Calculations on neutral Al on the Ga site (next to 4 N) in Ga2Al2N3P in Pmm2, no. 25 (32 atoms per supercell, pure elements as reference) with SevenNet-l3i5 (machine-learned potential) yield a defect formation energy of -1.93 eV.
Calculations on neutral Al on the Y site in alpha-YAl3 (24-atom supercell, Y-rich conditions) with rev-vdW-DF2 (remark: doubtful: it includes the strain energy of another functional's geometry) yield a defect formation energy of 3.14 eV.
With LDA, we obtain for the neutral Se self-interstitial in SnSiS2Se2 in Pm, no. 6 (24 atoms per supercell, pure elements as reference) (remark: doubtful: it includes the strain energy of another functional's geometry) a defect formation energy of 0.65 eV.
With PW91, we obtain for the neutral O self-interstitial in La2Si3O9 in P63/m, no. 176 (28 atoms per supercell, pure elements as reference) (remark: doubtful: it includes the strain energy of another functional's geometry) a defect formation energy of 1.47 eV.
With PBEsol, we obtain for the neutral Te self-interstitial in moncheite (PtTe2) (27-atom supercell, Pt-rich conditions) (remark: doubtful: it includes the strain energy of another functional's geometry) a defect formation energy of 3.33 eV.
Calculations on a neutral Pd vacancy (site 1 of 2) in Pd3Cu in I4/mmm (32-atom cell, Pd-rich) with LDA (remark: doubtful: it includes the strain energy of another functional's geometry) yield a defect formation energy of 1.86 eV.
With MACE-MPA-0 (machine-learned potential), we obtain for a neutral N interstitial in ScNi2 in Fd-3m (24-atom cell, Ni-rich) a defect formation energy of 0.04 eV.
Calculations on the neutral O self-interstitial in beta-V2O5 (28-atom supercell, O-rich conditions) with PBE+D3(BJ) yield a defect formation energy of 0.98 eV.
With LDA, we obtain for neutral As on the Ge site (site 2 of 2) in Ge2SbAsTe5 in P3m1, no. 156 (36 atoms per supercell, pure elements as reference) a defect formation energy of 0.59 eV.
Calculations on a neutral vacancy on the O sublattice (next to 1 Ti and 1 Zr) in Pb2ZrTiO6 in Amm2, no. 38 (30 atoms per supercell, pure elements as reference) with WC (remark: doubtful: it includes the strain energy of another functional's geometry) yield a defect formation energy of 5.28 eV.
With PET-OMAD-S (machine-learned potential), we obtain for a neutral In vacancy (next to 3 As and 1 Sb) in GaIn2AsSb2 in P3m1 (24-atom cell, from the pure elements) a defect formation energy of 2.75 eV.
With PET-MAD-S 1.6 (machine-learned potential), we obtain for a neutral H interstitial defect in Ge in R-3m, no. 166 (biaxially strained by +2% in the (111) plane, supercell of 32 atoms, pure-element chemical potentials) a defect formation energy of 0.95 eV.
With MACE-MPA-0 (machine-learned potential), we obtain for a neutral vacancy on the O sublattice (next to 2 Ge) in Cs2TiGe3O9 in P63/m, no. 176 (30 atoms per supercell, pure elements as reference) a defect formation energy of 4.38 eV.
With BLYP, we obtain for a neutral vacancy on the P sublattice (site 1 of 3) in Ga5AlP3As3 in Pm, no. 6 (24 atoms per supercell, pure elements as reference) (remark: doubtful: it includes the strain energy of another functional's geometry) a defect formation energy of 2.43 eV.
Calculations on a neutral Si vacancy in Ti2Pt2GeSi in R3m (24-atom cell, from the pure elements) with PBEsol yield a defect formation energy of 4.30 eV.
With PBEsol, we obtain for a neutral N interstitial defect in Mn5Si3-type Ta5Si3 (32-atom supercell, Ta-rich conditions) (remark: doubtful: it includes the strain energy of another functional's geometry) a defect formation energy of -3.83 eV.
With PBE, we obtain for a neutral vacancy on the Si sublattice (next to 4 C) in Si4C3Ge in P-4m2, no. 115 (32 atoms per supercell, pure elements as reference) (remark: doubtful: it includes the strain energy of another functional's geometry) a defect formation energy of 3.96 eV.
Calculations on a neutral vacancy on the Ge sublattice in Cd2SiGeAs4 in I-4, no. 82 (32 atoms per supercell, pure elements as reference) with PET-OMat-S (machine-learned potential) yield a defect formation energy of 2.53 eV.
Calculations on a neutral vacancy on the Se sublattice (site 4 of 4) in ordered W0.75Mo0.25Se2 in Pmm2, no. 25 (24 atoms per supercell, pure elements as reference) with rev-vdW-DF2 yield a defect formation energy of 3.06 eV.
With PBE, we obtain for a neutral Pt vacancy in vacancy-ordered double perovskite Rb2PtBr6 in Fm-3m (36-atom cell, from the pure elements) a defect formation energy of 5.29 eV.
Calculations on neutral Zr on the Ti site in ordered Zr0.25Ti0.75N in Pm-3m, no. 221 (32 atoms per supercell, pure elements as reference) with SevenNet-0 (machine-learned potential) yield a defect formation energy of 0.32 eV.
With SevenNet-l3i5+D3(BJ) (machine-learned potential), we obtain for a neutral F vacancy (site 2 of 3) in Mg3ZnF8 in Immm (36-atom cell, from the pure elements) a defect formation energy of 6.24 eV.
Calculations on the neutral Ge self-interstitial in GeSi5 in P3m1, no. 156 (36-atom supercell, Ge-rich conditions) with PBEsol (remark: doubtful: it includes the strain energy of another functional's geometry) yield a defect formation energy of 2.64 eV.
Calculations on a neutral vacancy on the Re sublattice in cubic ReO3 in Pm-3m, no. 221 (32-atom supercell, Re-rich conditions) with PBE yield a defect formation energy of 11.43 eV.
Calculations on neutral Sb on the Al site in InAlAsSb in R3m, no. 160 (28 atoms per supercell, pure elements as reference) with r2SCAN (remark: doubtful: it includes the strain energy of another functional's geometry) yield a defect formation energy of 0.77 eV.
With RPBE, we obtain for a neutral O vacancy (next to 3 Ga and 1 Zn) in Zn2Ga3AlO8 in R-3m (28-atom cell, from the pure elements) (remark: doubtful: it includes the strain energy of another functional's geometry) a defect formation energy of 4.19 eV.
Calculations on a neutral vacancy on the As sublattice (site 3 of 3) in In6N2As3Sb in P3m1, no. 156 (36 atoms per supercell, pure elements as reference) with PBE (remark: doubtful: it includes the strain energy of another functional's geometry) yield a defect formation energy of 0.36 eV.
With revTPSS, we obtain for neutral Pt on the Ni site in PtNiAl2 in I4/mmm, no. 139 (32 atoms per supercell, pure elements as reference) (remark: doubtful: it includes the strain energy of another functional's geometry) a defect formation energy of -0.50 eV.
With PBE, we obtain for the neutral Zr self-interstitial in ordered Hf0.5Zr0.5O2 in I41/a, no. 88 (24 atoms per supercell, pure elements as reference) (remark: doubtful: it includes the strain energy of another functional's geometry) a defect formation energy of 4.03 eV.
Calculations on a neutral vacancy on the Ta sublattice in ZrTa3C4 in Pm-3m, no. 221 (32 atoms per supercell, pure elements as reference) with AM05 (remark: doubtful: it includes the strain energy of another functional's geometry) yield a defect formation energy of 5.22 eV.
With MACE-MPA-0+D3(BJ) (machine-learned potential), we obtain for a neutral Se vacancy (site 1 of 2) in Mo2SSe2Te in P3m1 (under +1.6% of biaxial strain in the (0001) plane, 24-atom cell, from the pure elements) a defect formation energy of 3.10 eV.
With PBE, we obtain for a neutral C interstitial defect in HfGa2-type TiAl2 (24-atom supercell, Al-rich conditions) a defect formation energy of 0.19 eV.